When the (43$\bar{7}$1) twin boundary in WC-type TaN is calculated with r2SCAN (remark: a lower structure may exist), the radius of the largest empty sphere, measured to the nearest atom center is 2.18 Å. We ran r2SCAN on interstitial P in NiSi (Pnma) (remark: a host atom left its site as it relaxed) and found that its Ω$_{rel}$ (supercell size: 192 sites) is 22.7 Å³, its d$_{min}$(defect–Ni) is 2.05 Å and its Bader charge on the P point-defect atom is -1.10 e. When the band of the skeletal bend at N bonded to two C, Hf and Ru (mixed with the rock of CH3 bonded to N; the higher in wavenumber of 2 such; 2 modes per cell) at the reacting site after the step Hf(NMe2)4 → Hf(NMe2)3* + NMe2* on Ru(0001) (clean) (A$_{cell}$ = 1.0 nm²) is calculated with PBEsol (remark: not checked against measurements; the product may have lower forms), the absolute IR intensity A per cell (E-field perpendicular to the surface) is 3.8 km/mol. When the initial uptake of WCl5 after the inhibitor acetic acid (100 Pa; a full layer wherever it stays) on pair of bare W(110) and, as its reference, amorphous SiO$_{2}$ with 4.1 OH/nm² (10 Pa precursor partial pressure) is calculated with transition-state theory on r²SCAN+rVV10 (no better than guessing on published processes) (remark: this method missed its lab check on sticking probabilities; first steps on ideal surfaces, not a film's selectivity; one patch of a glass that a learned potential made; the limits are for a further step that takes 1 s or no time; the slab has a lower form; this approach missed its lab check on selectivity; uptake on W(110) may be too low), the lower bound on the base-10 logarithm of the uptake rate on W(110) relative to SiO$_{2}$ at 250 °C is -22.2 and the upper estimate of log10 of the uptake rate on W(110) relative to SiO$_{2}$ at 250 °C is -14.2. When SiMe3(OMe) adsorbed on bare α-Al2O3(0001) (coverage 0.73 per nm², reacted: split into SiC3H9O (on Al and O) and CH3 (on Al), 1 Si-C bond opened) is calculated with HSE06-D3//r²SCAN+rVV10 (remark: not checked against measurements; other products may be lower), the E$_{ads}$ for reactive adsorption from the gas phase (negative if exothermic) is -2.20 eV. When the gas-phase dissociative electron attachment e⁻ + Si(O)MeCl → SiMeCl + O⁻ is calculated with CCSD(T)//ωB97X-D3(BJ) (remark: not checked against measurements), the thermodynamic threshold energy at 0 K is 4.72 eV. When an In atom (bonded to 6 O at 2.04 to 2.47 Å) in amorphous In-Ga-O with In:Ga = 3:1 (no defects, quench #2) is calculated with LAK on r²SCAN geometries (remark: such values missed their lab check, which had only other elements; a learned potential made the glass), the ¹¹⁵In quadrupolar coupling constant C_Q is 317 MHz. When the gas-phase dissociative electron attachment e⁻ + YBr2(NH2) → YBr2⁻ + NH2 is calculated with PBE0-D3(BJ)//ωB97X-D3(BJ) (remark: not checked against measurements), the thermodynamic threshold energy at 0 K is 2.77 eV.